LAK gives orthorhombic Rb2Pt3Se4 [Fmmm] (remark: doubtful: it includes the strain energy of another functional's geometry) a formation enthalpy of -0.9 eV per atom. HISS+SOC gives the trigonal MgAuP (11-20) surface [P3m1] (8.2 Å thin film) (remark: doubtful: this k-mesh is coarse for a metal) an E_vac − E_CBM of 4.0 eV. PBEsol+DMFT predicts that TiSiO4 [F-43m] has a largest paramagnetic-state d-shell local moment at long times of 0.051 μB and a largest unscreened (instantaneous) d-shell local moment of 1.200 μB. r2SCAN+D3(BJ) predicts that the (0001) surface of AuCu2Sn4 [R-3m] (8.9 Å film) has a work function φ of 4.5 eV. HISS gives the (010) surface of Ta5Mo3 [C2/m] (4.8 Å film) a theoretical band-gap energy of 0.0 eV. HSE predicts that half-Heusler HfPtPb [F-43m] has a conduction-band effective mass of 0.61 m_0. HSE predicts that tetragonal Y4Mn3Re3Ni2Si8 [I-42m] has a mean density of states in a window of roughly ±0.4 eV centred on EF of 0.347 states/eV per atom, a spin polarization near EF of -10.26 %, a highest spin moment of any atom of 4.013 μB and an Y2Mn3NiSi4–Y2Re3NiSi4 mixing energy (P-4m2 endmembers as reference) of -9.925 meV atom⁻¹. r²SCAN gives the orthorhombic NbRuP (010) surface [Pnma] (7.4 Å thin film) a specific surface energy of 2.7 J m-2. TASK gives the monoclinic KAl2NbO6 (001) surface [C2/c] (8.5 Å thin film) an E_vac − E_CBM of 2.0 eV. r2SCAN+SOC predicts that tetragonal PtPd5Ag4 [P4/mmm] (remark: doubtful) has a mean density of states in a window of roughly ±0.2 eV centred on EF of 0.651 states/eV per atom. SevenNet-l3i5 (machine-learned potential) predicts that an Ag-for-Pd substitution (site 1 of 2) in D022 NbPd3 (on 1 of 27 sublattice sites) has a substitution energy E_sub of 1.0 eV. GGA-PBEsol gives a Ge-for-W substitution (5-fold site) in triclinic La2W2O9 [P-1] (on 1 of 4 sublattice sites) (remark: doubtful: the cell isn't fully relaxed) a total spin moment per cell of 2 μB and a highest spin moment of any atom of 0.479 μB. HSE predicts that neutral antisite Pt on the Ta sublattice in cubic TaPtAl [F-43m] (24 atoms per supercell) has a theoretical energy gap between occupied and unoccupied states of 0.000 eV. TM predicts that orthorhombic TaWMo2 [Immm] has a mean density of states in a window of roughly ±0.2 eV centred on EF of 0.410 states/eV per atom and a Fermi velocity averaged over the Fermi surface of 7.471 10⁵ m/s. GGA-PBEsol gives orthorhombic CoPS (cobalt phosphosulfide) [Pmn21] a shear modulus (VRH average) of 125.7 GPa, an E_VRH of 304.3 GPa, a Voigt-Reuss-Hill Poisson ratio ν_VRH of 0.210, a polycrystalline longitudinal elastic wave velocity vl of 8.136 km/s, a transverse wave speed cT in a polycrystalline solid of 4.928 km/s and a Debye temperature ΘD from the average sound velocity of 688.9 K. HSE gives a Li-for-Ag substitution (next to 4 Ag, 5 Al and 4 Cu) in tetragonal Ag3CuAl3 [I4mm] (on 1 of 15 sublattice sites) a mean density of states in a window of roughly ±0.4 eV centred on EF of 0.227 states/eV per atom. r2SCAN+rVV10 gives a neutral F monovacancy (site 1 of 3) in monoclinic InCrGaF6 [C2] (supercell size: 27 atoms, reference: pure elements) (remark: doubtful: it includes the strain energy of another functional's geometry) an energy of formation of 4.3 eV. HSE gives a Pd-for-Cu substitution (next to 4 Al and 8 Cu) in tetragonal Cu5Al4 [I4/mmm] (on 1 of 15 sublattice sites) a substitution energy E_sub of -1.7 eV. r²SCAN gives a Ga-for-Nb substitution (site 3 of 3) in tetragonal BaNb7O9 [P4/mmm] (on 1 of 14 sublattice sites) a unit cell dimension a of 4.196 Å, a unit-cell edge length c of 12.46 Å, an average distance from the dopant site to its 4 nearest neighbors of 2.242 Å and a lattice volume change on a per-atom basis of -0.199 %. r2SCANh predicts that a neutral Te monovacancy in tetragonal K2NaLiTe2 [P-4m2] (24 atoms per supercell) has a theoretical widest band gap in the vicinity of the Fermi level of 1.557 eV and a theoretical energy gap between occupied and unoccupied states of 1.247 eV. r²SCAN gives rhombohedral MgIrZn2O6 [R3] a unit cell dimension a of 5.158 Å and a unit-cell edge length c of 13.57 Å. r²SCAN gives orthorhombic Cs2AgAs [Cmcm] a theoretical band-gap energy of 1.3 eV. HSE gives the (10-10) surface of RhCu5 [R32] (3.8 Å film) a theoretical band-gap energy of 0.0 eV. GGA-PBEsol predicts that orthorhombic ZrTi3Ge2 [Fmm2] (remark: doubtful: it relaxed to a cell whose proportions differ from the given one's by over 8%) has a volume per atom of 17 Å^3/atom. WC predicts that the (100) surface of PbSnS2 [Pmmn] (8.2 Å film) (remark: doubtful: it includes the strain energy of another functional's geometry) has a specific surface energy of 0.3 J m-2. r²SCAN predicts that Ru substituting for Fe in Mg2FeTaO6 [R3] (1 in 4) (remark: not the ground state) has a substitution energy E_sub of 2.3 eV. r²SCAN gives a Mn-for-Ta substitution in orthorhombic HfTaNb6 [Amm2] (doped with 25% manganese) a mean density of states in a window of roughly ±0.4 eV centred on EF of 1.260 states/eV per atom. SevenNet-l3i5 (machine-learned potential) predicts that tetragonal La4PSe3 [I4/mmm] has a formation enthalpy of -1.9 eV per atom. r²SCAN predicts that a Sn-for-Pb substitution in orthorhombic SrCaPb [Pnma] (on 1 of 8 sublattice sites) has a substitution energy E_sub of -0.1 eV. MACE-MPA-0 (machine-learned potential) gives a neutral La monovacancy in orthorhombic LaInOSe2 [Aem2] (supercell size: 30 atoms, reference: pure elements) an energy of formation of 10.7 eV. WC predicts that tetragonal MgYPd5AsP [P4mm] has a volume per atom of 16 Å^3/atom. r²SCAN predicts that a neutral Pt monovacancy in tetragonal PtNi4 [I4/m] (30 atoms per supercell) has an average outward movement of the atoms coordinating the defect site of -0.065 Å and a maximum atomic displacement in the host lattice of 0.076 Å.